DFT results

Y3Sb2As (No. 139) by r2SCAN+rVV10 -> electric field gradient (EFG) V_zz at antimony nuclei 1.05 ×10²¹ V/m², EFG asymmetry parameter η at the Sb site 0.00, magnitude of e²qQ/h at the Sb site 13.8 MHz, highest Sb NQR frequency 4.15 MHz, electric field gradient (EFG) V_zz at arsenic nuclei -3.31 ×10²¹ V/m², EFG asymmetry parameter η at the As site 0.00
Y6PuO12 (No. 148) by r²SCAN -> V/N 14.0 Å³/atom
C20H12N4NiS8 (No. 2) by r2SCAN+rVV10 -> E_f 0.14 eV/atom
Sr2Zn4Ge3Bi (P-4m2) by r²SCAN -> ħω_p 4.92 eV, rms Fermi velocity ⟨v_F²⟩^(1/2) 10.6 ×10⁵ m/s, figure of merit ρ_0λ 23.8 ×10⁻¹⁶ Ω m², smallest principal plasma frequency 1.09 eV, maximum plasma energy ħω_p 5.98 eV, resistivity scaling figure of merit ρλ for the best axis 16.3 ×10⁻¹⁶ Ω m²
Zr6TaIr5 (Cmmm) by r²SCAN -> ħω_p 4.18 eV, rms Fermi velocity ⟨v_F²⟩^(1/2) 4.89 ×10⁵ m/s, figure of merit ρ_0λ 14.3 ×10⁻¹⁶ Ω m², smallest principal plasma frequency 3.87 eV, maximum plasma energy ħω_p 4.74 eV, resistivity scaling figure of merit ρλ for the best axis 11.6 ×10⁻¹⁶ Ω m²
ScPtSi2 (No. 63) by r²SCAN -> closest Pt–Si contact distance 2.34 angstrom, shortest Si–Si bond length 2.34 angstrom, closest Sc–Si contact distance 2.88 angstrom
K2CaP2O7 (No. 14) by r²SCAN -> G 27.0 GPa, Young's modulus (Y) 68.2 GPa, Poisson ratio (ν) 0.26, mass per unit volume 2.77 g/cm^3, modulus of hydrostatic compression 45.8 GPa, universal anisotropy factor A_U 0.85
RbLaGe(CN2)4 (I-4) by r²SCAN -> V/N 16.9 Å³/atom
Ca2Rh2In3 (No. 12) by r²SCAN -> elastic modulus c46 0.9 GPa
Sr2Ni2AsP (No. 187) by r²SCAN -> incompressibility 79 GPa
CaPd2Bi (No. 59) by r²SCAN -> ε_2^inter(0.5 eV) 30, ε_2^inter(0.75 eV) 18, ε_2^inter(1 eV) 16, ε_2^inter(1.25 eV) 15, ε_2^inter(1.5 eV) 16, ε_2^inter(2 eV) 17
C8H8K2O8Zn (No. 15) by r2SCAN+rVV10 -> energy offset between the first and second valence bands 0.00 eV
dimagnesium silicate (No. 164) by r²SCAN -> ΔE_hull 66 meV/atom, cohesive energy of the solid 5.79 eV/atom, mass per unit volume 3.20 g/cm^3 [measured: Mg2SiO4 (Pnma): density 3.2 g/cm³ (theoretical density)]
Cs2Cd3I8 (No. 8) by r2SCAN+rVV10 -> E_f -1.04 eV/atom
Ba3Cu2Au4 (No. 12) by r²SCAN -> closest Cu–Au contact distance 2.58 angstrom, closest Ba–Au contact distance 3.38 angstrom
Tl2MgSnSe4 (No. 121) by r2SCAN+rVV10 shifted to the HSE06 gap -> RI (long-wavelength limit) 2.86, clamped-ion dielectric permittivity ε(∞) 8.17, refractive index at 589 nm 3.31, birefringence Δn at long wavelengths 0.071, Δn at 589 nm 0.048, energy at which direct absorption first reaches 1 per micrometre 2.22 eV
Rb6TeO6 (No. 148) by r²SCAN -> closest Te–O contact distance 1.98 angstrom, closest Rb–O contact distance 2.70 angstrom
TlCaTiCl6 (No. 15) by r2SCAN+U+rVV10 -> effective mass m_n* for electrons 6° away from [101] 4.0 m_0, effective mass m_n* for electrons 30° away from [10−1] 8.1 m_0, electron m* (∥ b) 11 m_0
tiemannite (mercury(II) selenide) by r2SCAN+rVV10 -> B/G 4.25, longitudinal sound velocity 2.96 km/s, v_t 1.25 km/s, v_m 1.42 km/s, θ_D 137 K, κ_min 0.32 W m-1 K-1 [measured: Debye temperature 152 K (zinc blende, from elastic constants)]
Gd6Al2GeS14 (No. 143) by r²SCAN -> calculated minimum direct energy gap 2.51 eV
LaYGa6 (No. 123) by r²SCAN -> La-5d N(E_F) per eV per La atom 0.53, La-4f N(E_F) per eV per La atom 0.15, Y-4d N(E_F) per eV per Y atom 0.60, Ga-4s N(E_F) per eV per Ga atom 0.096, Ga-4p N(E_F) per eV per Ga atom 0.32
SrZn6 (Pnma) by r²SCAN -> V/N 17.3 Å³/atom
Ag5Zn4In (No. 123) by r²SCAN -> N(E_F) 0.23 per eV per atom
Mg2HfPd3 (No. 65) by r²SCAN -> CIELAB lightness L* 83, a* -1, yellowness (b*) 10, chroma C* 11